First-principles data

According to RPBE, TiRe (Pm-3m, No. 221) (remark: not checked against measurements) has a λ$_e$-ph of 0.362, a transport EPC constant λ$_{tr}$ of 0.356 and a logarithmically averaged phonon energy ħω_log of 16.7 meV.
At the PBEsol level, nitrogen interstitial impurity at the Σ3 (112)[1-10] symmetric tilt grain boundary of CsCl-type RuAl (1 solute atom per 0.87 nm²) (remark: not checked against measurements) shows a Rice-Wang strengthening energy per solute atom (positive = strengthening, negative = embrittling), solute in its most stable site on either fracture surface of -0.73 eV.